MS0 predicts that Sr2AuAl (R3m) (remark: doubtful) has a mean magnitude of the group velocity on the Fermi surface of 3.657 10⁵ m/s.